Ag2CuTe4V in P-42m, no. 111 by DFT (r2SCAN) (remark: doubtful: the cell and its end members may not have kept one structure) -> alloy formation enthalpy from the P-43m parent compounds Cu3VTe4 and Ag3VTe4 -5.788 meV/atom